With transition-state theory on r2SCAN+rVV10, we obtain for the reaction Ru(acac)3 → C15H20O6Ru* + H* (by C-H scission; Ru(acac)3 = tris(acetylacetonato)ruthenium) at a full inhibitor layer of (dimethylamino)trimethylsilane (bound by SiMe3(NMe2) → SiC5H14N* + ½ H2; 1.9 per nm²) on clean Ru(0001) (1.57 nm² periodic slab, gas held at 10 Pa) (remark: not checked against measurements; an unconfirmed saddle; assumes that the H is carried off; the inhibitors move aside, over an unknown barrier; with estimated vibrations) a lg(r_net / s⁻¹) per site, competing pathways excluded, T = 150 °C of -4.6, a lg(r_net / s⁻¹) per site, competing pathways excluded, T = 250 °C of -5.0 and a lg(r_net / s⁻¹) per site, competing pathways excluded, T = 350 °C of -5.3.

With transition-state theory on rev-vdW-DF2//r2SCAN+rVV10, we obtain for hydridodimethylaluminium adsorbed on a full inhibitor layer of aniline (bound by aniline → C6H6N* + ½ H2; 5.4 per nm²) on clean Cu(111) (1.48 nm² periodic slab, gas held at 10 Pa) (remark: not checked against measurements; with estimated vibrations) a log10(θ) at adsorption-desorption equilibrium for the intact molecule, 250 °C, reactions ignored of -9.0.

Calculations on Mo(CO)6 adsorbed on a full inhibitor layer of butanoic acid (bound by nPrCOOH → C4H7O2* + ½ H2; 5.6 per nm²) on pristine (100) surface of TiN (lateral cell area: 1.78 nm²) with r2SCAN+rVV10 (remark: not checked against measurements) yield an adsorption energy for molecular (undissociated) adsorption, negative if favorable of -0.48 eV.

With rev-vdW-DF2//r2SCAN+rVV10, we obtain for the reaction MoF6 → MoF5* + F* on hydroxylated m-HfO2(-111) (2.3 terminal OH/nm², 2.3 bridging OH/nm²) (lateral cell area: 1.31 nm²) (remark: not checked against measurements; other bonds change too) a reaction energy with the products still adsorbed, referenced to the separated reactants of -1.84 eV.

Calculations on WF6 adsorbed on a full inhibitor layer of butanethiol (bound by BuSH → C4H9S* + ½ H2; 6.1 per nm²) on clean W(110) (lateral cell area: 1.48 nm²) with rev-vdW-DF2//r2SCAN+rVV10 (remark: not checked against measurements; the adsorbed precursor is ionized, so this holds only at about one per cell) yield an adsorption energy for molecular (undissociated) adsorption, negative if favorable of -0.78 eV.

With transition-state theory on ωB97M-V//r2SCAN+rVV10, we obtain for the reaction Co(CO)2* + H2 → Co(CO)(H2)* + CO on a-SiO2 (4.1 OH/nm²) bearing O-Co(CO)2* formed by O-H* + CpCo(CO)2 → O-Co(CO)2* + CpH (1.45 nm² periodic slab, gas held at 10 Pa) (remark: not checked against measurements; one patch of a glass that a learned potential made; the precursor's own reaction is doubtful; the slab has a lower form) an Arrhenius activation energy of the gaseous product's desorption step, 250 °C of 0.15 eV and a log10[k_des(product) (s⁻¹)] at 250 °C of 12.9.

Calculations on tricarbonyl(2,3-dimethylbutadiene)ruthenium adsorbed on clean a-Al2O3 surface (lateral cell area: 1.11 nm²) with optB88-vdW//r2SCAN+rVV10 (remark: not checked against measurements; one patch of a glass that a learned potential made) yield an adsorption energy for molecular (undissociated) adsorption, negative if favorable of -1.32 eV.

Calculations on tetrakis(dimethylamido)hafnium adsorbed on a full inhibitor layer of acetylacetone (enol) (bound by Hacac + OH* → C5H7O2* + H2O; 2.5 per nm²) on disordered RuO2 adlayer on Ru(0001) with surface OH coverage of 3.8 per nm² (model of native RuOx on Ru) (lateral cell area: 1.57 nm²) with transition-state theory on r2SCAN+rVV10 (remark: not checked against measurements; its electronic state is in doubt; one patch of a glass that a learned potential made; with estimated vibrations) yield an Arrhenius activation energy of molecular desorption at 250 °C of 1.42 eV, a base-10 logarithm of the Arrhenius A factor for non-dissociative desorption in s⁻¹ at 250 °C of 22.2, a 150 °C rate constant for desorption as the intact molecule, as log10(k/s⁻¹) of 5.3, a 250 °C rate constant for desorption as the intact molecule, as log10(k/s⁻¹) of 8.5 and a 350 °C rate constant for desorption as the intact molecule, as log10(k/s⁻¹) of 10.7.

Calculations on triisobutylaluminium adsorbed on amorphous Si3N4 with 4.3 NH2 and 4.3 NH per nm² (2.33 nm² cell) with ωB97M-V//r2SCAN+rVV10 (remark: not checked against measurements; one patch of a glass that a learned potential made; the slab has a lower form) yield an adsorption energy for molecular (undissociated) adsorption, negative if favorable of -2.09 eV.

Calculations on the reaction Ta(NMe2)5 → Ta(NMe2)4* + NMe2* (Ta(NMe2)5 = pentakis(dimethylamido)tantalum) at a full inhibitor layer of acetic acid (bound by AcOH → C2H3O2* + ½ H2; 5.2 per nm²), less one molecule per cell, on distorted cubic TaN(100), bare (lateral cell area: 1.54 nm²) with r2SCAN+rVV10 (remark: not checked against measurements; a product has no bond to the surface, and might desorb; its electronic state is in doubt; the ideal slab's distortion is peculiar to this cell) yield a reaction energy with the products still adsorbed, referenced to the separated reactants of -0.88 eV.